Compound  System  Functional  Remark  Intrinsic activation energy (adsorbed state to transition state) [eV]  E(TS) − E(separated reactants) [eV]  Back-reaction barrier from the surface-bound products [eV]  Overall kinetic barrier (largest E_later − E_earlier over all pairs of states, counting desorption) [eV]
OH-terminated α-cristobalite SiO₂(101) with 4.9 OH nm⁻² as single silanols  reaction O-H* + B(OMe)3 → O-B(OMe)2* + MeOH (first ligand exchange), simulation cell of area 1.63 nm²  rev-vdW-DF2//r2SCAN+rVV10  r2SCAN+rVV10 missed its lab check on barriers  0.98  0.14  0.86  0.98